First-principles data

Ru(DMBD)(CO)$_3$/O$_2$/H$_2$ ABC-type thermal ALD process for Ru on Ru(0001), doses: 10 Pa for 2 s then 100 Pa for 10 s then 100 Pa for 10 s, with 5 s purges, dmbd: 2,3-dimethylbutadiene / a mean-field microkinetic model on rev-vdW-DF2 (worse than guessing on published processes) (remark: this model missed its lab check; the model has no sink for the precursor's carbon, so any that stays limits growth; rests on which adsorbates are assumed to crowd each other; the precursor may go on decomposing, so the real window may end far lower; the film may be impure) / bottom of the ALD process temperature window, scan of 50–400 °C: 175 °C
thermally activated ALD of Ir on the (111) face of iridium by dosing (EtCp)Ir(1,3-CHD) and then N$_2$O, doses: 10 Pa for 2 s then 100 Pa for 10 s, with 5 s purges, chd: 1,3-cyclohexadiene / a mean-field microkinetic model on r2SCAN+rVV10//rev-vdW-DF2 (worse than guessing on published processes) (remark: this model missed its lab check; the model has no sink for the precursor's carbon, so any that stays limits growth) / bottom of the ALD process temperature window, scan of 50–400 °C: 350 °C
plasma-free ALD of Rh metal on Rh(111) by successive pulses of Rh(CH$_2$CHCH$_2$)(CO)$_2$, NH$_3$ and H$_2$, doses: 10 Pa for 2 s then 100 Pa for 10 s then 100 Pa for 10 s, with 5 s purges / a mean-field microkinetic model on RPBE//rev-vdW-DF2 (worse than guessing on published processes) (remark: this model missed its lab check; the model has no sink for the precursor's carbon, so any that stays limits growth) / bottom of the ALD process temperature window, scan of 50–400 °C: 125 °C